DFT results

* V3PO7 (space group R3m), (11-20) surface, 4.0 Å film: r2SCAN meta-GGA electron affinity χ 3.5 eV
* LaZrNbN3 (space group P21/m), (010) surface, 9.9 Å film: r2SCAN meta-GGA ⟨dNN⟩ 2.166 angstrom, height difference between the highest and lowest nuclei in the film 8.735 angstrom, shortest interatomic distance d_min 1.999 angstrom
* Sr2PtPd3Si4 (space group C222, #21), Pd-site In (4-fold site), 1 out of 9: PET-OMat-S (machine-learned potential) substitution energy E_sub 1.5 eV
* full-Heusler ScAu2Al: GGA-PBEsol volume per atom 17 Å³/atom
* Mg3ScNi4 (space group P4/mmm, #123), (110) slab, 6.5-Å-thick slab: GGA-PBEsol vacuum work function 4.1 eV
* CaTaNi4Pd2 (space group P-4m2): GGA-PBEsol density of states within about 0.4 eV of the Fermi energy 0.832 states/eV per atom, CaTaPd6–CaTaNi6 mixing energy (P4/mmm endmembers as reference) 25.80 meV/atom
* Zr2AgAl (space group I4/mmm): mBEEF density of states within about 0.2 eV of the Fermi energy 0.841 states/eV per atom, mean Fermi velocity ⟨vF⟩ 3.982 10⁵ m/s
* ZrNb4VN6 (space group R3, #146), neutral Nb antisite on the Zr site, 48-atom cell, μi = μi(pure element): GGA-PBEsol energy of formation 1.0 eV
* CoTe (space group P4/nmm), sheet, 3 layers: HSE06 hybrid DFT computed bandgap 0.0 eV
* Hf2Al2Si2C5 (space group R3m, #160), Al-site Pb (3-fold site), 1 out of 8: GGA-PBEsol density of states within about 0.4 eV of the Fermi energy 0.222 states/eV per atom
* V2MoCr (space group Fm-3m, #225): HSE12s density of states within about 0.4 eV of the Fermi energy 0.837 states/eV per atom
* SrPdSb (space group P63/mmc, #194), (11-20) slab, 11.2-Å-thick slab: HISS density of states within about 0.4 eV of the Fermi energy 0.588 states/eV per atom